rock-salt SrS (Fm-3m), (110) surface, 6.3 Å film by MS2 => calculated bandgap 1.75 eV [measured: bulk SrS (Fm-3m): band gap = 4.1 eV (298 K)]